Q: What does DFT-r2SCAN give for YNi2TaO6 (space group R3, #146)?
A: The elastic constant C33 is 227.5 GPa, the elastic constant C44 is 77.78 GPa, the largest single-site spin moment (m_max) is 1.624 μ_B, the VRH Poisson's ratio is 0.319, the longitudinal sound velocity vl (polycrystalline) is 6.082 km s⁻¹ and the polycrystalline shear wave velocity is 3.136 km s⁻¹.

Q: What does DFT-HSE06 give for Nb5WMo4 (space group P4/mmm, #123)?
A: The elastic constant C33 is 414.4 GPa, the elastic constant C44 is 49.77 GPa, the VRH Poisson's ratio is 0.360, the longitudinal sound velocity vl (polycrystalline) is 5.709 km s⁻¹, the polycrystalline shear wave velocity is 2.669 km s⁻¹ and the ΘD (elastic) is 351.5 K.